Computed values

Crystal; Space group; Method; Result
Nb5Al4; P63/mcm; r2SCAN meta-GGA; "average Bader volume per Nb atom 18.4 Å³; average Bader volume per Al atom 15.2 Å³"
CaAgF5; No. 2; r2SCAN meta-GGA; energy separation between the two highest valence bands 0.13 eV
Fe2ZrI8; No. 12; r2SCAN+U+rVV10; "main component Vzz of the EFG tensor at Fe 17.6 ×10²¹ V/m²; EFG asymmetry (Fe) 0.65; main component Vzz of the EFG tensor at Zr -9.16 ×10²¹ V/m²; EFG asymmetry (Zr) 0.36; abs(CQ) for Zr 39.0 MHz; frequency of the uppermost Zr NQR line 11.4 MHz"
Ba2WS5; No. 107; r2SCAN+rVV10; "modulus of rigidity 21.6 GPa; elastic modulus 54.9 GPa; negative ratio of transverse to axial strain 0.27; density ρ 4.75 g/cc; inverse volume compressibility 40.2 GPa; universal anisotropic index 0.10"